Computed values

## Cd₄SSeTe₂ (P-42m)
TPSS results
remark: doubtful: it includes the strain energy of another functional's geometry
enthalpy of formation: -0.48 eV atom⁻¹